Computed values

crystal, symmetry, system, theory, remark, result
trigonal Al₂Zn₂CaBa, "P3̄m1, #164", -, HSE06, -, N(E) within ~0.2 eV of EF 0.393 states/eV per atom; Hill shear modulus 31.99 GPa; Young's modulus E in the Hill approximation 76.41 GPa; second-order elastic constant C11 103.8 GPa; second-order elastic constant C12 20.94 GPa; second-order elastic constant C13 14.23 GPa
monoclinic InScS₃, "P2₁/m, #11", in the unit cell of ScInSe₃, PBEsol, without LO-TO splitting, ω_max(Γ) 339 1/cm
trigonal InVSbF₆, "P3, #143", -1% (0001) biaxial strain, SCAN+rVV10, -, net magnetic moment μ 0.3 μ_B/atom
cubic MnFr₂I₆, "Fm3̄m, #225", -, HSE06, -, net magnetic moment μ 0.3 μ_B/atom
SrAg2GeP, I4mm, -, MACE-MPA-0 (machine-learned potential), -, lowest optical phonon frequency at Γ (imaginary shown as negative) 50.93 1/cm
monoclinic CuRhTi, "C2/c, #15", -, LDA, -, N(E) within ~0.2 eV of EF 0.504 states/eV per atom
tetragonal PtYMgGe₂, "I4̄m2, #119", -, PET-OMat-S (machine-learned potential), -, incompressibility 96 GPa
hexagonal ZrLiNO, "P6̄m2, #187", -, rMS-RPBEl, -, formation energy per atom -2.0 eV atom⁻¹
NbWV2Si4, Pmm2, -, r2SCAN, -, formation energy per atom -0.2 eV atom⁻¹
tetragonal Al₄AsO₃, "I4/mmm, #139", -, PBEsol, without LO-TO splitting, ω_max(Γ) 668 1/cm
tetragonal Au₄SbPBi₂, "I4̄, #82", -, MVS, -, N(E) within ~0.2 eV of EF 0.457 states/eV per atom
tetragonal IrTa, "I4₁/amd, #141", -, PET-OMAD-S (machine-learned potential), -, second-order elastic constant C44 126.4 GPa; Poisson's ratio (Voigt–Reuss–Hill average) 0.338; aggregate compressional wave velocity VP 4.593 km s⁻¹; polycrystalline transverse sound velocity 2.270 km s⁻¹; elastic Debye temperature θD 302.9 K